Simulation summary

Compound, Symmetry, Functional, Result
RhGe, Pnma, r2SCAN, "spread of the superconducting gap over the Fermi surface in r2SCAN, with any correction for spin-orbit coupling 69 %; London penetration depth without defects in r2SCAN, with any correction for spin-orbit coupling 60 nm; coherence length without defects in r2SCAN, with any correction for spin-orbit coupling 190 nm; product of λ and the phonons' mean square energy in r2SCAN, with any correction for spin-orbit coupling 150 meV²; logarithmic mean energy of the phonons that couple in r2SCAN, with any correction for spin-orbit coupling 11.1 meV"
In5Pd2Sc4, "P2/m, monoclinic", r2SCAN, "spread of the superconducting gap over the Fermi surface in r2SCAN, with any correction for spin-orbit coupling 86 %; London penetration depth without defects in r2SCAN, with any correction for spin-orbit coupling 65 nm; coherence length without defects in r2SCAN, with any correction for spin-orbit coupling 268 nm; product of λ and the phonons' mean square energy in r2SCAN, with any correction for spin-orbit coupling 130 meV²; logarithmic mean energy of the phonons that couple in r2SCAN, with any correction for spin-orbit coupling 10.9 meV"
RhMg2Pr, "Cmcm, orthorhombic", r2SCAN, "spread of the superconducting gap over the Fermi surface in r2SCAN, with any correction for spin-orbit coupling 73 %; London penetration depth without defects in r2SCAN, with any correction for spin-orbit coupling 73 nm; coherence length without defects in r2SCAN, with any correction for spin-orbit coupling 341 nm; product of λ and the phonons' mean square energy 97 meV²; logarithmic mean energy of the phonons that couple in r2SCAN, with any correction for spin-orbit coupling 10.5 meV"
In5AgLa, "P4/mmm, tetragonal", r2SCAN, "spread of the superconducting gap over the Fermi surface in r2SCAN, with any correction for spin-orbit coupling 44 %; London penetration depth without defects in r2SCAN, with any correction for spin-orbit coupling 45 nm; coherence length without defects in r2SCAN, with any correction for spin-orbit coupling 657 nm; product of λ and the phonons' mean square energy 53 meV²; logarithmic mean energy of the phonons that couple in r2SCAN, with any correction for spin-orbit coupling 7.7 meV"